Y2NiGa (P4/mmm) by rMS-RPBEl => formation enthalpy -0.48 eV per atom
MgGa2Se4 (Cmcm) by rMS-RPBEl => near-Fermi-level density of states (DOS, window half-width ≈ 0.4 eV) 0.288 states/eV per atom
trigonal AlGa4InSb6 (P3m1), uniaxial strain ε = -1.5% along [11-20] by HSEsol => calculated minimum direct energy gap 0.347 eV
monoclinic Zn2LiNaI6 (Cm) by r²SCAN0 => calculated minimum direct energy gap 4.553 eV
geikielite (MgTiO3) (R-3), -4.5% uniaxial strain along [0001] by GLLB-SC => calculated band gap 5.70 eV [expt.: unstrained MgTiO3 (R-3): band gap 3.7 eV (298 K)]
cubic W5Ta3 (Im-3m) by EAM (force field) => softest optical mode frequency at q = 0 (negative if unstable) 94.44 cm-1
trigonal SnGaO3 (P-31m) by PBEsol => formation enthalpy -1.63 eV per atom
rhombohedral Au3C (R-3m) by MACE-MPA-0 (machine-learned potential) => B_0 95 GPa
orthorhombic Al6As5Sb (C222), at a pressure of 3 GPa by B3LYP => calculated minimum direct energy gap 2.377 eV
orthorhombic TaSr2RbO5 (Immm) by BLYP (remark: doubtful) => harmonic mean of the directional hole effective masses 2.746 m0
CuHg2AlSe3S (Cm) by PET-OMAD-S (machine-learned potential) => transverse acoustic velocity v_T in polycrystalline form 1.712 km s⁻¹, θ_D^el 199.2 K
cubic InIrZrMg (F-43m), ε = +3% along [110], all other strain components zero by HSE06 => calculated band gap 0.98 eV
ZnCdGe2P3As (P1), on the lattice of ZnCdSi2P3As by HSE06 => calculated minimum direct energy gap 1.849 eV
rhombohedral MgBe3S2Se2 (R3m) by LAK (remark: doubtful: it includes the strain energy of another functional's geometry) => formation enthalpy -1.05 eV per atom
Ag4Hg (Immm) by HSE06 => formation enthalpy -0.01 eV per atom
tetragonal Zn2RhLa3 (P4/mmm) by PBEsol => average volume per atom 24.1 Å³/atom
rhombohedral ZnCdS2 (R3m), uniaxial strain ε = -1.6% along [0001] by r2SCAN => strain energy per atom 1.785 meV/atom, stress along the uniaxial loading direction (positive for tension) -1.508 GPa
orthorhombic Al3As2N (Cmc21) by PET-OMAD-S (machine-learned potential) => B_0 98 GPa
rhombohedral HgTiSe2 (R3m) by HLE17 => calculated band gap 0.00 eV
InAl3PSb3 (R3m) by SCAN (remark: doubtful: it includes the strain energy of another functional's geometry) => formation enthalpy -0.26 eV per atom
triclinic AlGaHgS3Se (P1), under biaxial strain of -3% in the (010) plane, other dimensions fixed by PBEsol (remark: without LO-TO splitting) => maximum zone-center phonon frequency (no LO-TO splitting) 453 cm-1
YAlSn (P-6m2), on the lattice of LaAlSn by r2SCAN => near-Fermi-level density of states (DOS, window half-width ≈ 0.2 eV) 0.343 states/eV per atom, average Fermi velocity 4.491 10⁵ m/s
SrFePtP2 (I-4m2) by MACE-MPA-0 (machine-learned potential) => formation enthalpy -0.77 eV per atom
tetragonal SnAg2Cu (I4/mmm) by PET-MAD-S 1.6 (machine-learned potential) => average volume per atom 17.3 Å³/atom